Simulation summary

| Crystal | Symmetry | Functional | Result |
|---|---|---|---|
| C10H16N6NiO6 | P21/c | r2SCAN+rVV10 shifted to the HSE06 gap | refractive index at 589 nm (at 46° from c) 1.49; refractive index at 589 nm (at 37° from a) 1.82; refractive index at 589 nm (along b) 1.87 |
| Sr3Rh7Si2 | R-3m | r2SCAN | plasma frequency 2.85 eV; rms Fermi velocity 3.01 ×10⁵ m/s; resistivity times mean free path 20.3 ×10⁻¹⁶ Ω m²; lowest plasma frequency 2.75 eV; highest plasma frequency 3.05 eV; resistivity times mean free path along best axis 17.6 ×10⁻¹⁶ Ω m² |